Hf3Ti [Pm-3m] was studied in RPBE, where its V/N equals 22 Å³ per atom.